Benchmark for Nb3Al2N (P4132)

Density. Calculations give 6.61 g/cm³ with DFT-r2SCAN. In the lab it is 6.61 g/cm³ (cubic, X-ray density from lattice parameter).

Band gap. Calculations give 0.00 eV with DFT-r2SCAN. In the lab it is 0 eV (A13, a metal, no gap).